Calculations on ordered GaSi0.5Ge0.5O3 in P31m with DFT (r2SCAN) yield a hole effective mass mh* harmonically averaged over directions of 1.023 m₀ and a mixing energy relative to GaGeO3 and GaSiO3 in the P-31m structure of -13.33 meV/atom.
With DFT (r2SCAN), we obtain for ordered CaPb2Se1.5S1.5 in Pmmm a hole effective mass mh* harmonically averaged over directions of 0.281 m₀ and a 50th-percentile optical transition energy of 3.908 eV.
With r2SCAN+D3(BJ), we obtain for BiSbS2I2 in Pmn21 a hole effective mass mh* harmonically averaged over directions of 0.656 m₀.
With HISS+SOC, we obtain for Cd2SPo in I-42d a hole effective mass mh* harmonically averaged over directions of 0.131 m₀.
With HSE12, we obtain for Rb2ZrCl4Br2 in I4/m (remark: doubtful) a hole effective mass mh* harmonically averaged over directions of 2.155 m₀.
With r2SCAN+D3(BJ), we obtain for CaCdV2O7 in C2 (remark: doubtful) a hole effective mass mh* harmonically averaged over directions of 3.408 m₀.
With DFT-PBEsol, we obtain for Ga4Se3Te3 in Cm (remark: doubtful) a hole effective mass mh* harmonically averaged over directions of 0.730 m₀.
With r2SCAN+D3(BJ), we obtain for Ca4Bi3SbSe8F4 in I4mm (remark: doubtful: the gap is so narrow that the bands may be inverted) a hole effective mass mh* harmonically averaged over directions of 0.067 m₀.
Calculations on HfSnPtS6 in P312 with r2SCAN+rVV10+SOC (remark: doubtful) yield a hole effective mass mh* harmonically averaged over directions of 1.215 m₀.
With rSCAN, we obtain for LiCuAg2Cl4 in I-42m (remark: doubtful) a hole effective mass mh* harmonically averaged over directions of 3.383 m₀.
With rVV10, we obtain for a two-dimensional crystal of YPSe4 in P-1 (1-layer-thick film) a hole effective mass mh* harmonically averaged over directions of 1.048 m₀.
Calculations on Cd2ZnS2Te in Imm2 with DFT-PBEsol (remark: doubtful) yield a hole effective mass mh* harmonically averaged over directions of 0.192 m₀.